Calculated properties

Sm$_{4}$NiCd (F$\bar{4}$3m) was studied in DFT (r2SCAN) (remark: 4f moments left out), where its net spin moment equals 0.0 μ_B/atom.